Computed values

Crystal	Symmetry	Case	Method	Remark	Result
ordered Sn0.5Ge0.25Si0.25	Pmm2	-	optB88-vdW	-	formation enthalpy 0.13 eV/atom
BaPbSn2O6	Amm2	+3% biaxial strain in the (001) plane, other dimensions held	HSE06@PBE	-	calculated bandgap energy 1.43 eV
CdMnZnS3	Imm2	-	PBEsol	not the ground state	magnetic moment per atom 0.83 Bohr magnetons per atom
Sr2SiCO6	R32	+3% biaxial strain parallel to (0001)	PET-OMat-S (machine-learned potential)	-	frequency of the lowest Γ-point optical mode (negative values denote imaginary frequencies) 88.07 cm^-1
Ru2TaTi	P4/mmm	+1% biaxial strain parallel to (001)	AM05	-	Fermi-surface average of v_F 3.003 10⁵ m/s
AlGaBP3	P63mc	-	LDA	doubtful: it includes the strain energy of another functional's geometry	formation enthalpy 0.08 eV/atom
PbCsI3	Pm-3m	keeping the RbPbI3 lattice	GW (G0W0@PBE)	-	calculated E_g (direct) 1.878 eV
SnGeSeTe	Pmc21	-2% biaxial strain in the (100) plane	rev-vdW-DF2	-	strain energy 3.612 meV atom⁻¹; average in-plane normal stress (+ tensile, − compressive) -1.065 GPa